Computed values

| formula | system | method | remark | result |
|---|---|---|---|---|
| TiCl4 adsorbed on Si/Ti-terminated C54-TiSi2(131) (axes a < b < c) | - | optB88-vdW//rev-vdW-DF2 | the same calculation in rev-vdW-DF2 missed its lab check | ΔE_ads (negative for stable adsorption) -3.26 eV; E_f [reference phases: Ti(s), HCl(g), H₂(g)] -8.32 eV |
| SiMe2(NMe2)2 adsorbed on 4H-SiC(0001), with one OH on each top Si atom | coverage 1.02 per nm², intact | r2SCAN+rVV10 | not checked against measurements; an idealized termination | binding energy to the surface (negative if bound) -0.61 eV |
| SiMe3(NHSiMe3) adsorbed on α-quartz SiO2(0001) with 9.7 geminal silanols per nm² | coverage 0.70 per nm², intact | HSE06-D3//r2SCAN+rVV10 | the same calculation in r2SCAN+rVV10 missed its lab check | binding energy to the surface (negative if bound) -0.80 eV |
| CHF₃/α-Al₂O₃(0001) adsorption system, fluorinated surface with 15.3 bridging fluorine atoms/nm² | coverage 0.73 per nm², intact | r2SCAN+rVV10 | not checked against measurements | binding energy to the surface (negative if bound) -0.21 eV |
| Cu(111) with adsorbed CH₂CNH | - | rev-vdW-DF2 | this method missed its lab check | ΔE_ads (negative for stable adsorption) -0.78 eV; formation energy taking CH₄(g), NH₃(g) and H₂(g) as reference states 3.52 eV |
| Ta(NMe2)5 adsorbed on bare NiAl(110) | coverage 1.08 per nm², intact | r2SCAN+rVV10 | this method missed its lab check | binding energy to the surface (negative if bound) -1.00 eV |
| Hf(OiPr)4 adsorbed on Ru(0001), with a full layer of H in fcc hollows | coverage 0.63 per nm², intact | rev-vdW-DF2 | not checked against measurements; counts from the monomer, though the vapour can be largely dimers | binding energy to the surface (negative if bound) -1.03 eV |
| CoCp2 adsorbed on Co(0001) | - | r2SCAN+rVV10//rev-vdW-DF2 | the same calculation in rev-vdW-DF2 missed its lab check | ΔE_ads (negative for stable adsorption) -1.33 eV; E_f [reference phases: Co(s), CH₄(g), H₂(g)] 12.49 eV |
| NH2 adsorbed on β-Si3N4(0001) with 6.0 NH2 and 6.0 NH per nm² | coverage 0.67 per nm², intact | RPBE-D3//r2SCAN+rVV10 | not checked against measurements | binding energy to the surface (negative if bound) -0.36 eV |
| HCl on Cl-terminated Si(111), all top-layer Si dangling bonds capped by Cl | coverage 0.87 per nm², intact | RPBE-D3//r2SCAN+rVV10 | not checked against measurements | binding energy to the surface (negative if bound) -0.15 eV |
| PH₃ adsorbate on θ-TaN(0001) with 100% NH occupancy of the next N layer sites | coverage 1.12 per nm², intact | vdW-DF2 | not checked against measurements; an idealized termination | binding energy to the surface (negative if bound) -0.22 eV |
| SiHF₃ adsorbate on Si-terminated RhSi(011) with the MnP structure (lattice axes b < a < c) | - | optB88-vdW//rev-vdW-DF2 | the same calculation in rev-vdW-DF2 missed its lab check | ΔE_ads (negative for stable adsorption) -0.31 eV; formation energy taking HF(g), SiH₄(g) and H₂(g) as reference states -4.38 eV |
| Al(acac)(CH3)2 adsorbed on Al-terminated θ-CuAl2(001) | acac: acetylacetonate | RPBE//rev-vdW-DF2 | the same calculation in rev-vdW-DF2 missed its lab check | ΔE_ads (negative for stable adsorption) -0.24 eV; formation energy ΔEf with respect to solid aluminum and gaseous CH₄, H₂O and H₂ 5.55 eV |
| RhCp(CO)2 adsorbed on Rh(111) precovered with 5.7 CO per nm² | 1.57 nm² cell | RPBE//rev-vdW-DF2 | the same calculation in rev-vdW-DF2 missed its lab check on clean surfaces | ΔE_ads (negative for stable adsorption) -1.11 eV |
| CO on an unpassivated Ge(100) wafer surface, p(2×2) with buckled dimers | coverage 0.78 per nm², intact | RPA@PBEsol//r2SCAN+rVV10 | this method missed its lab check | binding energy to the surface (negative if bound) -0.23 eV |
| Hf(NEtMe)4 adsorbed on bare α-MoO3(010) | coverage 0.77 per nm², intact | RPBE-D3//r2SCAN+rVV10 | not checked against measurements; the gap nearly closes, so it's sensitive to the cell and method | binding energy to the surface (negative if bound) -1.50 eV |
| AsH₃(ads) on Si₀.₅Ge₀.₅(100)-(2×1)-H, with two H per dimer, one on each atom | coverage 0.82 per nm², intact | rev-vdW-DF2//r2SCAN+rVV10 | not checked against measurements; one random arrangement of the alloy | binding energy to the surface (negative if bound) -0.20 eV |
| atomic chlorine adsorbed on molybdenum (110) with oxygen preadsorbed at 5.3 atoms/nm² | 1.12 nm² cell | rev-vdW-DF2 | this method missed its lab check on clean surfaces | ΔE_ads (negative for stable adsorption) -4.15 eV; adsorption energy difference from the bare surface (positive if weaker) 0.27 eV |
| O₃ bound to hydroxylated bixbyite-phase Y₂O₃(111), areal density of bridging OH 3.1/nm² | coverage 0.52 per nm², intact | rev-vdW-DF2//r2SCAN+rVV10 | not checked against measurements; its spin isn't that in which it was relaxed; the gap nearly closes, so it's sensitive to the cell and method | binding energy to the surface (negative if bound) -1.27 eV |
| AlH(CH₃)I adsorbed on the Al/Sc-terminated Al₃Sc(111) surface | - | r2SCAN+rVV10//rev-vdW-DF2 | the same calculation in rev-vdW-DF2 missed its lab check; some starts fell apart, so it may be short-lived | ΔE_ads (negative for stable adsorption) -2.07 eV; formation energy ΔEf with respect to solid aluminum and gaseous CH₄, HI and H₂ -1.90 eV |
| MoF₆ on AlN(0001) with 75% of top Al sites capped by NH₂ and 25% by NH₃ | coverage 1.00 per nm², intact | HSE06-D3//r2SCAN+rVV10 | not checked against measurements; the gap nearly closes, so it's sensitive to the cell and method; the slab has an unscreened polarization field | binding energy to the surface (negative if bound) -0.33 eV |
| adsorbed CH₃Br on silicon-terminated MoSi₂(101̄1) (hexagonal polymorph) | - | rev-vdW-DF2 | this method missed its lab check | ΔE_ads (negative for stable adsorption) -0.42 eV; formation energy taking CH₄(g), HBr(g) and H₂(g) as reference states 0.34 eV |
| Ga(NMe2)3 adsorbed on amorphous InGaZnO4 with 6.9 OH per nm² | coverage 0.86 per nm², intact | ωB97M-V//r2SCAN+rVV10 | not checked against measurements; one small patch, and a learned potential made the glass; counts from the monomer, though the vapour can be largely dimers; the surface is metastable, as it has a lower form; a bond of the surface opens | binding energy to the surface (negative if bound) -2.86 eV |
| SiH₂Cl₂ on bare beta-Ga₂O₃(010) | coverage 0.73 per nm², intact | rev-vdW-DF2//r2SCAN+rVV10 | not checked against measurements; the surface is metastable, as it has a lower form; at best metastable, as a reacted form is lower in r2SCAN+rVV10 | binding energy to the surface (negative if bound) -1.80 eV |
| NO adsorbed on Si-terminated NiSi2(111) | - | RPBE//rev-vdW-DF2 | the same calculation in rev-vdW-DF2 missed its lab check; the surface itself rearranges | ΔE_ads (negative for stable adsorption) -0.96 eV; formation energy taking NH₃(g), H₂O(g) and H₂(g) as reference states 3.14 eV |
| CH₃I adsorbate on PtSi(011) with Si termination, indexed with axes b < a < c | - | optB88-vdW//rev-vdW-DF2 | the same calculation in rev-vdW-DF2 missed its lab check | ΔE_ads (negative for stable adsorption) -0.57 eV; formation energy taking CH₄(g), HI(g) and H₂(g) as reference states 0.06 eV |
| NO adsorbed on hydroxylated monoclinic HfO2(-111), with 2.3 terminal OH and 2.3 bridging OH per nm² | coverage 0.76 per nm², intact | RPBE-D3//r2SCAN+rVV10 | not checked against measurements | binding energy to the surface (negative if bound) -0.38 eV |
| NH₃ on rutile GeO₂(110) with a fluorinated surface of 5.6 terminal and 5.6 bridging F per nm² | coverage 0.93 per nm², intact | HSE06-D3//r2SCAN+rVV10 | not checked against measurements; depends on the slab's thickness | binding energy to the surface (negative if bound) -0.33 eV |
| AlMe3 adsorbed on bare anatase TiO2(001) | coverage 0.78 per nm², intact | ωB97M-V//r2SCAN+rVV10 | not checked against measurements; the real surface's reconstruction is left out; counts from the monomer, though the vapour can be largely dimers; at best metastable, as a reacted form is lower in r2SCAN+rVV10; a bond of the surface opens | binding energy to the surface (negative if bound) -2.47 eV |
| BuPO3H2 adsorbed on bare W(110) | coverage 0.67 per nm², intact | r2SCAN+rVV10 | this method missed its lab check; at best metastable, as a reacted form is lower in r2SCAN+rVV10 | binding energy to the surface (negative if bound) -1.99 eV |
| WOF₂* on Si-terminated t-WSi₂(112) | - | rev-vdW-DF2 | this method missed its lab check; some starts fell apart, so it may be short-lived | ΔE_ads (negative for stable adsorption) -3.46 eV; formation energy ΔEf with respect to solid tungsten and gaseous HF, H₂O and H₂ -1.99 eV |
| tricarbonyl(1,3-cyclohexadiene)ruthenium adsorbed on bare TiN(100) | coverage 0.86 per nm², intact | rev-vdW-DF2 | the same calculation in r2SCAN+rVV10 missed its lab check | binding energy to the surface (negative if bound) -1.11 eV |